Compound; System; Functional; Remark; Result
isolated system of one neutral niobium atom and one neutral cesium atom; unrestricted formalism, lowest electronic state obtained; scalar-relativistic MP2; unlike r2SCAN's; "net number of unpaired spins at a separation of 0.9 Å 0.00; net number of unpaired spins at a separation of 1 Å 0.00"
an isolated pair of neutral F and Ca atoms; lowest electronic state found, spin-unrestricted; scalar-relativistic r2SCAN; spin-contaminated, so the true ground state's may differ; net number of unpaired spins at a separation of 0.6 Å 1
isolated system of one neutral carbon atom and one neutral scandium atom; unrestricted formalism, lowest electronic state obtained; scalar-relativistic LDA; unlike r2SCAN's; "net number of unpaired spins at a separation of 0.15 Å 3; net number of unpaired spins at a separation of 0.25 Å 3"
isolated system of one neutral sodium atom and one neutral hafnium atom; unrestricted formalism, lowest electronic state obtained; scalar-relativistic Hartree-Fock; unlike r2SCAN's; "net number of unpaired spins at a separation of 0.9 Å 3; net number of unpaired spins at a separation of 1 Å 3; net number of unpaired spins at a separation of 1.1 Å 3"
isolated system of one neutral rubidium atom and one neutral iridium atom; unrestricted formalism, lowest electronic state obtained; scalar-relativistic MP2; unlike r2SCAN's; net number of unpaired spins at a separation of 2 Å 0.00
an isolated pair of neutral Pd and Sn atoms; lowest electronic state found, spin-unrestricted; scalar-relativistic Hartree-Fock; unlike r2SCAN's; "net number of unpaired spins at a separation of 0.6 Å 2; net number of unpaired spins at a separation of 1.6 Å 2; net number of unpaired spins at a separation of 1.8 Å 2; net number of unpaired spins at a separation of 2 Å 2; net number of unpaired spins at a separation of 2.2 Å 2"
an isolated pair of neutral Na and Cr atoms; lowest electronic state found, spin-unrestricted; scalar-relativistic MP2; unlike r2SCAN's; net number of unpaired spins at a separation of 0.7 Å 1
an isolated pair of neutral Nb and Ta atoms; lowest electronic state found, spin-unrestricted; scalar-relativistic CCSD(T); unlike r2SCAN's; net number of unpaired spins at a separation of 1.6 Å 0.00
an isolated pair of neutral Y and Sb atoms; lowest electronic state found, spin-unrestricted; scalar-relativistic LDA; unlike r2SCAN's; "net number of unpaired spins at a separation of 0.35 Å 2; net number of unpaired spins at a separation of 0.4 Å 2; net number of unpaired spins at a separation of 0.45 Å 2; net number of unpaired spins at a separation of 1.6 Å 0.00"
an isolated pair of neutral Cu and Sr atoms; lowest electronic state found, spin-unrestricted; scalar-relativistic r2SCAN; -; "net number of unpaired spins at a separation of 0.6 Å 3; net number of unpaired spins at a separation of 0.7 Å 1; net number of unpaired spins at a separation of 0.8 Å 1; net number of unpaired spins at a separation of 0.9 Å 1; net number of unpaired spins at a separation of 1 Å 1; net number of unpaired spins at a separation of 1.1 Å 1"
isolated system of one neutral aluminum atom and one neutral bismuth atom; unrestricted formalism, lowest electronic state obtained; scalar-relativistic r2SCAN; -; "net number of unpaired spins at a separation of 1.2 Å 0.00; net number of unpaired spins at a separation of 1.3 Å 0.00; net number of unpaired spins at a separation of 1.4 Å 0.00; net number of unpaired spins at a separation of 1.5 Å 0.00; net number of unpaired spins at a separation of 1.6 Å 0.00; net number of unpaired spins at a separation of 1.8 Å 0.00"
isolated system of one neutral calcium atom and one neutral manganese atom; unrestricted formalism, lowest electronic state obtained; scalar-relativistic PBE0; unlike r2SCAN's; net number of unpaired spins at a separation of 1.4 Å 3
isolated system of one neutral cadmium atom and one neutral tantalum atom; unrestricted formalism, lowest electronic state obtained; scalar-relativistic LDA; unlike r2SCAN's; "net number of unpaired spins at a separation of 0.4 Å 3; net number of unpaired spins at a separation of 2.4 Å 3; net number of unpaired spins at a separation of 2.6 Å 3; net number of unpaired spins at a separation of 2.8 Å 3"
an isolated pair of neutral Cr and Ag atoms; lowest electronic state found, spin-unrestricted; scalar-relativistic Hartree-Fock; unlike r2SCAN's; "net number of unpaired spins at a separation of 0.25 Å 3; net number of unpaired spins at a separation of 0.6 Å 3"
isolated system of one neutral iron atom and one neutral selenium atom; unrestricted formalism, lowest electronic state obtained; scalar-relativistic r2SCAN; -; "net number of unpaired spins at a separation of 0.25 Å 2; net number of unpaired spins at a separation of 0.3 Å 2; net number of unpaired spins at a separation of 0.35 Å 2; net number of unpaired spins at a separation of 0.4 Å 2; net number of unpaired spins at a separation of 0.45 Å 2; net number of unpaired spins at a separation of 0.5 Å 2"
isolated system of one neutral arsenic atom and one neutral tellurium atom; unrestricted formalism, lowest electronic state obtained; scalar-relativistic r2SCAN; -; "net number of unpaired spins at a separation of 0.8 Å 1; net number of unpaired spins at a separation of 0.9 Å 1; net number of unpaired spins at a separation of 1 Å 1; net number of unpaired spins at a separation of 1.1 Å 1; net number of unpaired spins at a separation of 1.2 Å 1; net number of unpaired spins at a separation of 1.3 Å 1"